First-principles data

At the r2SCAN level, an interstitial He atom in Ir (space group Fm$\bar{3}$m) (most favorable position, He 4-fold coordinated by Ir) shows an energy quantum of the softest of the three localised helium vibrations with the host held fixed of 55 meV, an intermediate ħω of the three localized He modes in a rigid host lattice of 69 meV and a vibrational quantum hν of He in a rigid host (stiffest of three modes) of 98 meV.

At the r2SCAN level, interstitial He diffusion in NTi (space group Fm$\bar{3}$m) (rate-limiting transition state for 3D diffusion, He with 2 Ti and 2 N neighbors) shows a ħω of He (softer of two modes perpendicular to the path, fixed host) of 101 meV and a higher He vibrational frequency ħω normal to the jump path in a rigid host lattice of 140 meV.

At the r2SCAN level, the He–vacancy complex in Cu (space group Fm$\bar{3}$m) (nearest neighbors of He: 12 Cu) shows an energy quantum of the softest of the three localised helium vibrations with the host held fixed of 47 meV, an intermediate ħω of the three localized He modes in a rigid host lattice of 47 meV and a vibrational quantum hν of He in a rigid host (stiffest of three modes) of 47 meV.

According to r2SCAN, interstitial He diffusion in NTa (space group P$\bar{6}$m2) (rate-limiting transition state for 3D diffusion, He with 2 Ta and 3 N neighbors) has a ħω of He (softer of two modes perpendicular to the path, fixed host) of 99 meV and a higher He vibrational frequency ħω normal to the jump path in a rigid host lattice of 182 meV.